Calculated properties

isolated Mo adatom on Cu(111) whose top layer contains Bi at a fraction of 1/4 by transition-state theory on r2SCAN+rVV10 (remark: not checked against measurements; the adatom is metastable, as it's lower once it enters or rearranges the surface; functionals disagree on its spin; the added element's arrangement is assumed; the prefactor is assumed, and may be tenfold off) => k_ex per path, adatom ↔ surface atom (T = 25 °C) 0.014 s⁻¹, k_ex per path, adatom ↔ surface atom (T = 100 °C) 10 s⁻¹, k_ex per path, adatom ↔ surface atom (T = 250 °C) 18000 s⁻¹, k_ex per path, adatom ↔ surface atom (T = 400 °C) 1.1e+06 s⁻¹
Ag lattice-matched in-plane to an W(100) substrate, 2 monolayers by r2SCAN+rVV10 (remark: the slab's magnetism may be an artefact) => surface work function 4.11 eV, closest film–substrate contact to W, first film layer 2.90 Å, first-layer Bader charge per atom -0.24 e, magnitude of the topmost atomic layer's Hirshfeld magnetic moment per atom (spin only) 0.00 Bohr magnetons, d-band center (ε_d) of the topmost layer relative to E_F -4.28 eV
the reaction MoCl5* + H* → MoCl4* + HCl* on Si-terminated hexagonal MoSi2(10-11) by rev-vdW-DF2 (remark: this method missed its lab check; the surface itself rearranges; the saddle is only one stage's, and another may be higher; DFT didn't follow the whole path) => activation energy relative to the separately adsorbed reactants 1.48 eV
gas-phase reaction Pt(MeCp)Me3 + HF → Pt(MeCp)Me2F + CH4 by transition-state theory on ωB97M(2)//PBE0-D3(BJ) (remark: not checked against measurements; the barrier from the reactants' complex may be much higher) => log10 of the rate per molecule in s⁻¹ at a co-reactant partial pressure of 100 Pa and 200 °C -15.0, log10 of the rate per molecule in s⁻¹ at a co-reactant partial pressure of 100 Pa and 300 °C -11.9, log10 of the rate per molecule in s⁻¹ at a co-reactant partial pressure of 100 Pa and 400 °C -9.7
gaseous Hf(EtCp), name: (ethylcyclopentadienyl)hafnium by binary-encounter-Bethe (BEB) theory on Hartree-Fock orbitals with an ωB97M-V threshold (remark: not checked against measurements; its ionization threshold is unsure; Hartree-Fock's electronic state may differ from DFT's) => Maxwellian-averaged ionization rate coefficient at an electron temperature of 2 eV 3.6e-15 m³/s, Maxwellian-averaged ionization rate coefficient at an electron temperature of 3 eV 1.5e-14 m³/s, Maxwellian-averaged ionization rate coefficient at an electron temperature of 5 eV 5.6e-14 m³/s, Maxwellian-averaged ionization rate coefficient at an electron temperature of 10 eV 2e-13 m³/s
amorphous InGaZnO_x (In/Ga/Zn molar ratio 1/3/2), O atom (bonded to 1 In, 1 Ga and 1 Zn; 2.87 Å from the defect) at interstitial H (charge +1; as a hydroxyl; nearest metals Ga at 2.5 Å, Ga at 2.6 Å, In at 2.9 Å, In at 3.3 Å and Zn at 3.5 Å) by LAK on r2SCAN geometries (remark: such values missed their lab check; a learned potential made the glass) => ¹⁷O C_Q 5.18 MHz
amorphous InGaZnO4, Zn atom (bonded to 5 O; 2.60 Å from the defect) at interstitial H (charge +1; as a hydroxyl; nearest metals Ga at 2.3 Å, Ga at 2.4 Å, Zn at 2.6 Å, Zn at 2.6 Å and Ga at 2.9 Å) by r²SCAN (remark: such values missed their lab check; a learned potential made the glass) => ⁶⁷Zn quadrupole coupling C_Q (eQV_zz/h) -29.3 MHz, quadrupolar asymmetry parameter η_Q 0.35
aqueous Si–C bond cleavage by H2O, assisted by NH₃, in the low-k organosilicate model cluster Si(OSiH₃)₃-CH₃, 3 further explicit waters, etchant at 1 mol/L, associative path by r2SCAN-D4/SMD//B3LYP-D4 (remark: this method missed its lab check) => free energy of activation ΔG_act (25 °C, max. rise from reactants or any prior minimum) 157.1 kJ mol⁻¹, log₁₀(k_TST/s⁻¹) per bond (25 °C, [etchant] = 1 M) -14.7
gaseous SnCl(PMe3), name: chloro(trimethylphosphine)tin by ωB97M-V//ωB97X-D3(BJ) (remark: not checked against measurements) => ionization energy (adiabatic) 5.92 eV
polar orthorhombic (Pca21) HfO2 with Ce on 6.25% of the cation sites, (111) film at -1% biaxial strain, one quasi-random Hf30Ce2O64 cell, uniform polarization reversal through the tetragonal structure by r2SCAN+rVV10 (remark: not checked against measurements) => ferroelectric switching energy barrier 74.4 meV per formula unit, energy of the polarization-reversed state with respect to the starting state, for a fixed dopant arrangement 6.1 meV per formula unit, spontaneous polarization P_s (half the switched charge along c) 53.7 μC cm⁻², out-of-plane spontaneous polarisation 31.7 μC cm⁻²
gaseous BCpCl2, name: dichloro(cyclopentadienyl)borane by binary-encounter-Bethe (BEB) theory on Hartree-Fock orbitals with an ωB97M-V threshold (remark: not checked against measurements) => peak value of the total electron ionisation cross-section Q_ion 18.1 Å², E(σ_max) for electron-impact ionization 74 eV
α-Ge, N(Ge), at the measured lattice, charge 0, spin 1/2, about C3v symmetry, nucleus: Ge with 4 Ge at 2.45 to 2.48 Å, 4.21 Å from the atom with the most spin, mean of 6 alike by DD-PBE0 on HSE06 geometries (remark: probably depends on the cell's size; sensitive to the k-mesh) => N↑ − N↓ in the atom's Voronoi cell 0.014 electrons
neutral Na atom interacting with a neutral Re atom in vacuum, lowest electronic state found, head-on collision, by centre-of-mass energy by scalar-relativistic PBE0 (remark: not checked against measurements) => r_min(E = 300 eV) 0.745 Å, r_min(E = 1000 eV) 0.530 Å, r_min(E = 3000 eV) 0.3641 Å
fluorinated monoclinic ZrO₂(1̄11) surface at a F coverage of 18.0 nm⁻², reaction Zr(HCOO)2* + F* + HCOOH(g) → Zr(HCOO)3* + HF(g) at a top Zr atom (originally bonded to already come out onto the surface, 6.4 Å from its site, and has 6 F), in a rebuilt form of the surface, 1.33 nm² cell by RPBE//r2SCAN+rVV10 (remark: not checked against measurements; includes a rearrangement of the surface; the surface has many rebuilt forms, and lower ones may exist; the surface is metastable, as it has a lower form) => ΔE_rxn for the ligand-uptake step 0.64 eV
the reaction cyclo[CCH2CH2CH(O)CHCH2CH2CH]* → cyclo[CCH(O)CH2CH2CCHCH2CH2]* + H* on Ru(0001) by rev-vdW-DF2 (remark: this method missed its lab check) => E_TS − E_IS, with the adsorbed reactant as initial state 0.26 eV
bare Mo(110), reaction Hf(MeCp)2Me(OMe) → Hf(MeCp)2(OMe)* + Me* (Hf(MeCp)2Me(OMe) = methoxo(methyl)bis(methylcyclopentadienyl)hafnium), 1.12 nm² cell, gas at 10 Pa by transition-state theory on rev-vdW-DF2//r2SCAN+rVV10 (remark: this method missed its lab check on sticking probabilities; crowded by its periodic images; the adsorbed molecule has a nearly broken bond; with estimated vibrations) => log10 of the net rate per site in s⁻¹ at 150 °C, ignoring competing reactions 1.2, log10 of the net rate per site in s⁻¹ at 250 °C, ignoring competing reactions 3.3, log10 of the net rate per site in s⁻¹ at 350 °C, ignoring competing reactions 4.0, log10 of the net rate per site in s⁻¹ at 450 °C, ignoring competing reactions 4.0
aqueous [Ga(C4H3O6)(H2O)3], octahedral, singlet, ligand bound by 1 alcohol O and 2 carboxyl O, protonated at alcohol O; ligand, in any protonation state: L-tartrate by B3LYP-D4/C-PCM with no outer waters => oxygen–hydrogen bond length for the most positive hydrogen 0.973 Å, ZPE 410.1 kJ mol⁻¹, coordination number of Ga 6
the aqueous equilibrium C2H6NO2⁺ ⇌ C2H5NO2 + H⁺, ligand, in any protonation state: glycinate by LC-ωPBE-D3(BJ)/SMD//B3LYP-D4 with no outer waters and a literature proton hydration energy (remark: the same calculation in ωB97M-V/SMD missed its lab check; the method's mean absolute error on like measurements is 3.8 log units) => pKa (25 °C) 3.7
OH-terminated amorphous SiO₂ (4.1 OH nm⁻²), surface O atom (bonded to Si; accepting an H bond from N, accepting an H bond from O; 0.1 Å below the adsorbate-free surface's top heavy atom) beside reacted HNEt2 (turned into C4H12N (with H from the slab, with no bond to the surface)), coverage 0.69 per nm² by r2SCAN ΔSCF on r2SCAN+rVV10 geometries (remark: its lab check passed, but had no case like this; one small patch, and a learned potential made the glass; the surface is metastable, as it has a lower form; other products may be lower) => O 1s BE (vs. E_vac of the adsorbate-free surface, one-point calibration to experiment) 536.15 eV, E_B(O 1s) − E_B(substrate O 1s) -2.05 eV, O 1s CLS in the initial-state approximation, relative to the substrate peak -1.75 eV, core-hole screening contribution to the O 1s BE shift relative to the substrate signal -0.30 eV
slab model of the orthorhombic Pca21 ZrO₂ (101) surface (free-standing, 12 cation layers), polar axis c, bare, faces named by its polarization as cut by r2SCAN+rVV10 (remark: not checked against measurements; the film left that phase as it relaxed, and what it became depends on the search) => average Bader charge per cation in cation layer 1 from the P+ surface 2.60 e, average Bader charge per cation in cation layer 2 from the P+ surface 2.65 e, average Bader charge per cation in cation layer 3 from the P+ surface 2.68 e, average Bader charge per cation in cation layer 4 from the P+ surface 2.68 e, average Bader charge per cation in cation layer 5 from the P+ surface 2.69 e, average Bader charge per cation in cation layer 6 from the P+ surface 2.69 e
monoclinic P21/c ZrO₂ with 6.25% cation-site B doping and 1.56% of O sites vacant for charge compensation, stress-free, one quasi-random Zr30B2O63 cell by HSE06 on r2SCAN+rVV10 geometries (remark: not checked against measurements) => theoretical E_gap (counting any defect levels) 5.3 eV
M-phase (P21/c) HfO₂ (001) film with 8 layers of metal ions and vacuum on both sides, with 2 × (O replaced by 2 F) on each face per 26 Å² cell by HSE06 on r2SCAN+rVV10 geometries (remark: not checked against measurements; the k-mesh can miss a band edge) => electron affinity from the bulk CBM, averaged over both surfaces 4.68 eV
anti-aligned SnSe₂ bilayer in the AbC AcB registry, under a vertical pressure of 8 GPa, sites lettered from the bottom, anions in capitals by rev-vdW-DF2 (remark: not checked against measurements; sensitive to the choice of valence shells) => spacing of the atomic planes bounding the van der Waals gap 2.257 Å
Pca2₁ HfO₂ with 6.25% Al on cation sites, compensated by vacancies on 1.56% of O sites, (001) film at -2% biaxial strain, one quasi-random Hf30Al2O63 cell, uniform polarization reversal through the tetragonal structure by LDA (remark: not checked against measurements) => ferroelectric switching energy barrier 68.5 meV per formula unit, energy of the polarization-reversed state with respect to the starting state, for a fixed dopant arrangement 40.4 meV per formula unit, spontaneous polarization P_s (half the switched charge along c) 54.0 μC cm⁻²
gas-phase reaction Hf(NHMe)4 → Hf(NHMe)3 + NHMe by ωB97M(2)//PBE0-D3(BJ) (remark: not checked against measurements) => bond-breaking enthalpy at 298 K 412.8 kJ mol⁻¹
Pca2₁ HfO₂ with 6.25% Sc on cation sites, compensated by vacancies on 1.56% of O sites, (001) film at 0% biaxial strain, one quasi-random Hf30Sc2O63 cell by r2SCAN+rVV10 => average dynamical charge of Sc, Born (transverse) 3.90 e, average dynamical charge of Hf, Born (transverse) 5.17 e, average dynamical charge of O, Born (transverse) -2.59 e
CF₄ adsorbed on Cl-terminated Si(100)-(2×1) with one Cl per dimer atom, coverage 0.85 per nm², intact by HSE06-D3//r2SCAN+rVV10 (remark: not checked against measurements) => adsorbate binding energy E_b (more negative = stronger binding) -0.10 eV
one N2 molecule on free-standing graphene with a divacancy whose 4 rim atoms are replaced by O, at the transition state for passing through by r2SCAN+rVV10 => distance between the center of mass and the sheet midplane 0.00 Å, lateral distance of the center of mass from the defect center 0.00 Å, acute angle between the molecule's axis and the sheet's normal 26 degrees, QTAIM charge of the molecule -0.02 e, smallest separation between nitrogen in the molecule and oxygen in the sheet 2.30 Å, N-N bond length in the molecule 1.097 Å
Al-terminated Al₃Ti(110) with an adlayer of AlCl, 1.4 nm² cell by rev-vdW-DF2 => work function of the adsorbate-covered surface at 0.7 per nm² 4.56 eV, average QTAIM (Bader) charge per adsorbate at 0.7 nm⁻² -0.25 e, work function of the adsorbate-covered surface at 2.9 per nm² 4.89 eV, average QTAIM (Bader) charge per adsorbate at 2.9 nm⁻² -0.25 e, work function of the adsorbate-covered surface at 5.7 per nm² 4.45 eV, average QTAIM (Bader) charge per adsorbate at 5.7 nm⁻² -0.28 e
Mo₃Si(110) slab with one Cl atom substituted at the Mo site 0.6 Å below its Si-terminated surface, Cl relaxes off the site by rev-vdW-DF2 (remark: this method missed its lab check on pure metals; metastable, as the impurity lies lower away from the site) => E_f(Cl_Mo) vs. HCl(g) − 0.5 H₂(g) and solid Mo 1.19 eV, energy of segregation from the corresponding site 4.1 Å deep to this site (negative if favorable) -2.90 eV
neutral Al atom interacting with a neutral Tc atom in vacuum, lowest electronic state found, spin-unrestricted by scalar-relativistic LDA (remark: unlike r2SCAN's) => 2M_S at R = 1.6 Å 2, 2M_S at R = 1.8 Å 2
MgO:Be (rock salt, 2 Be_Mg in 16 f.u.), one quasi-random cell, (001) film clamped to the lattice of TiN, space group P1, pseudocubic axes a ≤ b by r2SCAN+rVV10 (remark: not checked against measurements; includes local shifts around the defects) => mean Mg polar displacement along the a axis 0.030 Å, average Mg polar off-centering along b 0.016 Å, c component of the average Mg polar displacement 0.023 Å, ionic polarisation using formal charges 20.1 μC cm⁻²